DFT results

Calculations on Hf2ZrCN2 (space group Imm2) with DFT (PBEsol) yield a density of states within about 0.2 eV of the Fermi level of 0.263 states/eV per atom.

With r2SCAN+SOC, we obtain for the (001) surface of Nb (space group Im-3m) (11.4 Å film) a density of states within about 0.2 eV of the Fermi level of 1.125 states/eV per atom.

With DFT (PBE), we obtain for the epsilon-tantalum(III) nitride(10-11) surface (space group P-62m) (4.9 Å thick) a density of states within about 0.2 eV of the Fermi level of 0.316 states/eV per atom.

With DFT (PBEsol), we obtain for the (111) surface of Rh (space group Fm-3m) (15.3 Å film) (remark: doubtful: the k-mesh, or the interpolation on it, may be too coarse) a density of states within about 0.2 eV of the Fermi level of 1.397 states/eV per atom.

With WC, we obtain for CoNiGeSi (space group Pmm2) a density of states within about 0.2 eV of the Fermi level of 0.541 states/eV per atom and a mean Fermi velocity of 3.051 10⁵ m/s.

Calculations on W3Ge2Si4 (space group Fmm2) with DFT (PBE) yield a density of states within about 0.2 eV of the Fermi level of 0.134 states/eV per atom.

With DFT (PBEsol), we obtain for NaCl-type lutetium monobismuthide a density of states within about 0.2 eV of the Fermi level of 0.153 states/eV per atom and a mean Fermi velocity of 7.530 10⁵ m/s.

Calculations on the hcp elemental thallium(11-20) surface (5.2 Å thick) with DFT (PBE) (remark: doubtful) yield a density of states within about 0.2 eV of the Fermi level of 0.702 states/eV per atom.

Calculations on the hexagonal close-packed technetium(10-10) surface (4.7 Å thick) with DFT (PBE) yield a density of states within about 0.2 eV of the Fermi level of 1.175 states/eV per atom.

With PW91, we obtain for the (001) surface of MnP-type MoAs (space group Pnma) (6.4 Å film) a density of states within about 0.2 eV of the Fermi level of 0.999 states/eV per atom.

Calculations on the NaMoSO(11-20) surface (space group R3m) (6.1 Å thick) with DFT (PBEsol) (remark: doubtful: the cells may differ in a second way, such as a distortion that only some of them made, so their differences needn't come from the stated change) yield a density of states within about 0.2 eV of the Fermi level of 0.222 states/eV per atom.

With DFT (PBE), we obtain for Ni2GeSi (space group Pmn21) a density of states within about 0.2 eV of the Fermi level of 0.261 states/eV per atom.

Calculations on the titanium monoaluminide(11-20) surface (space group P-6m2) (5.8 Å thick) with DFT (PBEsol) yield a density of states within about 0.2 eV of the Fermi level of 0.693 states/eV per atom.

Calculations on C54 titanium digermanide (space group Fddd) with DFT (LDA) yield a density of states within about 0.2 eV of the Fermi level of 0.377 states/eV per atom.

With DFT (LDA), we obtain for Ni<sub>2</sub>Au intermetallic (space group C2/m) a density of states within about 0.2 eV of the Fermi level of 1.620 states/eV per atom, a spin polarisation near the Fermi level of -74.77 % and a largest spin moment on one atom of 0.638 μB.

Calculations on the palladium(001) surface (7.8 Å thick) with DFT (LDA) yield a density of states within about 0.2 eV of the Fermi level of 2.190 states/eV per atom.